Task: estimate the r2SCAN result for the recoil ejection of HfF(OH) from the surface of amorphous HfO2 with 6.7 OH per nm², then modified (added HF: 1.7 per nm²) (COM kick to HfF(OH) along the outward normal, 4 Hf-O bonds to slab, group's Hf at depth 2.06 Å from topmost atom, A$_{cell}$ = 1.19 nm², T = 0 K) (remark: a learned potential made the glass).
Answer: average QTAIM charge of the O atoms directly bonded to it before the impulse -1.33 e

Q: What does r2SCAN give for an O atom (bonded to 1 In and 2 Ga; 3.76 Å from the defect) at interstitial H (charge +1; as a hydroxyl; nearest metals Ga at 2.4 Å, Ga at 2.7 Å, In at 2.8 Å, In at 2.8 Å and In at 2.8 Å) in indium gallium oxide (amorphous, 1 In per 1 Ga) (remark: such values missed their lab check; a learned potential made the glass)?
A: The electric quadrupole coupling constant C_Q of the O-17 nucleus is 5.00 MHz and the η$_Q$ is 0.27.

Q: What does harmonic transition-state theory on rev-vdW-DF2 give for the reaction Ru(dmbd)(CO)3* → Ru(CH3C(CH2)C(CH2)CH2)(CO)3* + H* on Ru(10-15) (dmbd: 2,3-dimethylbutadiene) (remark: this method missed its lab check on barriers; it probably has a faster way to split)?
A: The log10 of the forward rate constant in s⁻¹ at 200 °C is 9.3, the log10 of the forward rate constant in s⁻¹ at 300 °C is 9.9, the log10 of the forward rate constant in s⁻¹ at 400 °C is 10.3 and the common logarithm of the rate constant of the back reaction in s⁻¹ per site, at 300 °C and unit coverages is 6.7.

Q: What does HSE06-D3(BJ)//r²SCAN+rVV10 give for the etch step Cl(g) → Cl (on the site's own Si), with the surface's Si-Si and Si-Si (the named bond) parted, and Si-Cl formed (the first reaction of Cl• near the Si-Si back bond of (*Si)2SiCl2; once the site has reacted with 1 Cl2) on Si(111) whose top-layer Si atoms each carry one Cl (surface area of 1.15 nm² per cell) (remark: this method missed its lab check on barriers; an adsorbed atom starts beneath the surface; another bond may react more easily; includes the strain of a crowded layer; semilocal DFT tends to lower or remove radicals' barriers)?
A: The reaction barrier with respect to the adsorbed reactant is 0.45 eV.

Q: What does rev-vdW-DF2 give for the band of the C-H stretch of CH2 bonded to C and N (the lower in wavenumber of 2 such; one mode per cell) at the reacting site after the step O-H* + SiMe3(NEt2) → O-SiMe2(NEt2)* + CH4 on OH-terminated α-cristobalite SiO$_2$(101) with 4.9 single Si-OH groups per nm² (in-plane cell area of 1.6 nm²) (remark: such values missed their lab check in r2SCAN+rVV10; the product may have lower forms)?
A: The harmonic vibrational frequency is 2896 1/cm.

Q: What does LAK on r²SCAN geometries give for an O atom (neighbours In at 2.11 Å (which has 5 O), In at 2.20 Å (5 O), In at 2.21 Å (5 O), In at 2.30 Å (4 O); 2.7 Å from the defect) at an O vacancy (charge 0; the missing O was bonded to 4 In; nearest metals In at 1.5 Å, In at 1.9 Å, In at 2.4 Å, In at 2.6 Å and In at 3.7 Å) in amorphous In-Ga-Zn-O (In:Ga:Zn = 10:1:1) (remark: such values missed their lab check; a learned potential made the glass; includes a lasting rearrangement of the glass)?
A: The electric quadrupole coupling constant C_Q of the O-17 nucleus is 3.03 MHz and the η$_Q$ is 0.62.

Q: What does transition-state theory on r²SCAN+rVV10 give for a single Mn atom adsorbed at the B step edge (triangular microfacet) of Ir(111) (remark: this method missed its lab check on barriers)?
A: The k$_{edge}$ per path for hopping along the step foot (T = 25 °C) is 620000 s⁻¹, the k$_{edge}$ per path for hopping along the step foot (T = 100 °C) is 1.3e+07 s⁻¹, the k$_{edge}$ per path for hopping along the step foot (T = 250 °C) is 4e+08 s⁻¹ and the k$_{edge}$ per path for hopping along the step foot (T = 400 °C) is 2.7e+09 s⁻¹.

Q: What does r²SCAN+rVV10 give for a rearranged form of bare monoclinic ZrO2(001), after adsorbing 2.8 HBr per nm² (1.07 nm² cell) (remark: a rebuilt layer, which a real surface needn't reach)?
A: The number of broken back bonds per cell is 1.

Task: estimate the rev-vdW-DF2 result for the reaction Cu(s) + CH3CH2I(g) → CuI(s) + 3/4 C(s) + 5/4 CH4(g) (remark: not checked against measurements).
Answer: reaction energy (electronic) -1.14 eV, Gibbs free energy change at 200 °C for gaseous reactants and products each at 1 bar -1.24 eV, Gibbs free energy change at 300 °C for gaseous reactants and products each at 1 bar -1.25 eV and Gibbs free energy change at 400 °C for gaseous reactants and products each at 1 bar -1.26 eV

Q: What does r²SCAN on r²SCAN+rVV10 geometries give for a C atom (in a molecule with no bond to the surface; bonded to 3 H and C; one of 2 alike) of intact adsorbed tricarbonyl(2,3-dimethylbutadiene)ruthenium on α-Al$_2$O$_3$ (0001) (hydroxylated, bridging OH: 15.3 nm⁻²) (coverage 0.73 × 10¹⁴ cm⁻²)?
A: The ground-state QTAIM charge of C is 0.01 e, the atoms-in-molecules (AIM) charge on C with the core vacancy present and its charge counted is -1.12 e and the adsorbate's uptake of Bader electrons in response to core ionisation (overstates the charge transfer) is 0.05.

Q: What does r²SCAN ΔSCF on r²SCAN+rVV10 geometries give for a surface Ti atom (bonded to 5 O, and to Cl of the adsorbate; 0.7 Å below the adsorbate-free surface's top heavy atom; one of 2 alike) beside intact adsorbed TaCl5 on bare anatase-phase TiO$_2$ (101) substrate (coverage 0.86 × 10¹⁴ cm⁻²) (remark: its lab check passed, but had no case like this; less sure, as electrons probably drifted into a level that the hole pulls down; less sure for a transition metal in a compound)?
A: The titanium 2p3/2 core-electron binding energy shift (ΔCEBE) from the same level in the substrate is -0.10 eV and the screening component of the substrate-referenced titanium 2p3/2 binding-energy shift is 0.11 eV.

Q: What does DD-r²SCAN + one-dimensional multiphonon theory with HSE06 coupling give for an oxygen interstitial in 2H-AlN (spin-polarized, total moment 1 μB at charge state -1 and 0 μB at charge state -2, not the lowest-energy structure but a metastable one at charge state -1) (remark: one charge is never the lowest (negative U); such values missed their lab check badly, and real capture can be far faster)?
A: The σ$_n$ (direct multiphonon, 300 K, q = -1) is 6.2e-23 cm².

Task: estimate the LC-ωPBE-D3(BJ)/SMD//B3LYP-D4 result for the aqueous oxidation of the Si-As bond of SiF3-AsH2 (a cluster model of arsenic-doped silicon) by peracetic acid (with 3 extra water molecules treated explicitly, 1 mol L⁻¹ etchant, oxidation via a multistep mechanism) (remark: this method missed its lab check; the change with temperature is unreliable).
Answer: common logarithm of the transition-state theory (TST) rate per bond per second in 1 molar etchant at 80 °C -1.2

Task: estimate the RPBE//r²SCAN+rVV10 result for the reaction Mg(C2H5)* + F* + C2H6(g) → Mg(C2H5)2* + HF(g) at a top Mg atom (originally bonded to 5 F) on MgF2(110) (1.58 nm² cell) (remark: not checked against measurements).
Answer: reaction energy of the ligand uptake step 4.19 eV

Q: What does rev-vdW-DF2 give for the band of the Cu-O stretch of O bonded to Cu and Mo (one mode per cell) at the reacting site after the step MoO2Cl2 → MoO2Cl* + Cl* on clean Cu(100) (in-plane cell area of 1.0 nm²) (remark: not checked against measurements; the product may have lower forms)?
A: The infrared intensity per cell for polarization perpendicular to the surface is 1.0 km/mol.

Q: What does HSE06 on r²SCAN geometries give for an In atom (bonded to 5 O at 2.04 to 2.24 Å) in amorphous In-Ga-Zn-O (In:Ga:Zn = 1:3:2) (quenched, defect-free, sample ID 8) (remark: such values missed their lab check, which had only other elements; a learned potential made the glass)?
A: The C_Q(¹¹⁵In) is 269 MHz.

Q: What does r2SCAN give for scandium at the hafnium position in HfSiO$_4$ [I4$_1$/amd] (spin state with total moment 1 μB for defect charge 0 and 0 μB for defect charge -1) (remark: the same atoms are lower as another defect; depends on the cell's size)?
A: The offset ΔQ of the potential energy curve minima for charge states 0 and -1 is 0.42 amu^½ Å and the largest single-atom relaxation between charge states 0 and -1 is 0.01 angstrom.

Task: estimate the r²SCAN+rVV10 result for monoclinic (P21/c) Hf$_{0.5}$Zr$_{0.5}$O$_2$ with Al on 6.25% of cation sites and Cl on 3.12% of anion sites (zero pressure, one Hf$_{15}$Zr$_{15}$Al$_2$O$_{62}$Cl$_2$ SQS).
Answer: density 7.639 g cm⁻³ and effective frequency of the polar phonons 338 1/cm

Task: estimate the ωB97X-D3(BJ) result for the gas-phase reaction Ru(C2H5)Cp(CO)2 + Si(NH2)(OSiH3)3 → Ru(NHSi(OSiH3)3)Cp(CO)2 + C2H6 (second reactant: a molecular model of an amino group on oxide; surface modeled: silicon oxynitride).
Answer: length of the newly formed Ru–N bond in the first product 2.08 angstrom, Mayer bond order of the new Ru-N bond in the first product 0.70, first product's Hirshfeld charge on ruthenium 0.39 e, r_H–C (new bond in product 2) 1.10 angstrom and Mayer bond order of the second product's new hydrogen–carbon bond 0.98

Q: What does r²SCAN+rVV10//rev-vdW-DF2 give for solid Fe(C5H3BrI)(C5H5) (C5H3BrI has SMILES Brc1c[cH-]cc1I) (crystalline molecular solid of P212121 symmetry, 4 formula units per primitive unit cell) (remark: the same calculation in rev-vdW-DF2 missed its lab check on differences between like compounds)?
A: The sublimation energy at 0 K without ZPE is 101.9 kJ/mol and the heat of sublimation at 298 K is 97.5 kJ/mol.

Task: estimate the B3LYP-D4/C-PCM result for the first transition state in the aqueous oxidation of the Si-Si bond of Si(OH)F-Si on an edge of a ten-atom cage cut from silicon and capped with H, as on a (100) face (a cluster model of silicon) by H2O2 with F⁻ (3 further explicit waters, etchant at 1 mol/L, its parts already together, multistep oxidation; at this point: Si-O forms and 2 H transfers).
Answer: silicon–silicon separation along the bond to the leaving group 2.375 angstrom, magnitude of the imaginary wavenumber 516 1/cm, incipient Si–O bond length 1.974 angstrom and angle of the bond being formed to the leaving-group bond 84 degrees

Q: What does r²SCAN+rVV10 on rev-vdW-DF2 geometries give for an ordered monolayer of the thiol C12H26S (R-SH → RS* + H*, R = dodecyl, H* on a surface anion) on bare tetragonal SrTiO3(001), SrO-ended (4.95 molecules per nm², 3 per cell) (remark: not checked against measurements; protons moved, so the layer isn't quite the equation's product)?
A: The reaction energy per molecule relative to the uncoated surface and gas-phase molecules (negative = favorable) is -2.22 eV.

Task: estimate the r2SCAN result for platinum at the indium position in bixbyite In$_2$O$_3$ (In site of S$_6$ symmetry, charge state +2, 1 unpaired electrons).
Answer: Pt displacement from the ideal lattice site 0.00 angstrom

Task: estimate the r²SCAN+rVV10 on rescaled r²SCAN geometries result for a neutral N vacancy in TiTaN2 [I41/amd] (removed N referred to the pure element) (remark: not checked against measurements; the real crystal is probably full of vacancies, unlike this ideal one).
Answer: formation enthalpy 1.96 eV